{"compound": "diffusion of the interstitial O along the Σ3 (111)[1-10] symmetric tilt grain boundary in CsCl-type IrAl", "method": "RPBE", "remark": "not checked against measurements", "segregation energy from the same defect in bulk IrAl (negative if bound) [eV]": -2.23}